First-principles data

Compound & Functional & Energy from the start [eV] \\
\hline
Si: silicon with 3 O and 1 Si added, structure 60aca4 & PBEsol & 0.01 \\